First-principles data

- Pca2₁ Hf0.5Zr0.5O2 with 6.25% Ta on cation sites and 3.12% N on anion sites, stress-free, one Hf15Zr15Ta2O62N2 SQS, homogeneous ferroelectric reversal along the tetragonal-mediated path: GGA-PBEsol (remark: the same calculation in r2SCAN+rVV10 missed its lab check; real films switch at far lower fields) theoretical intrinsic coercivity from the steepest slope of the polarization-reversal path, forward 14.0 MV/cm, intrinsic coercive field from max. dE/dP along the path, backward switching 14.4 MV/cm
- wurtzite GaN with Sc on 50% of the cation sites, with the dopants filling adjacent basal planes in turn, stress-free, Ga24Sc24N48 cell, uniform polarization reversal through the layered hexagonal structure: r2SCAN meta-GGA (remark: the same calculation in r2SCAN+rVV10 missed its lab check; real films switch at far lower fields) theoretical intrinsic coercivity from the steepest slope of the polarization-reversal path, forward 17.8 MV/cm, intrinsic coercive field from max. dE/dP along the path, backward switching 17.8 MV/cm